DFT results

YNiSi3 [I4mm]
functional: r2SCAN meta-GGA
real permittivity ε′ at 633 nm: 1.7
optical dielectric constant (imaginary part, 633 nm): 26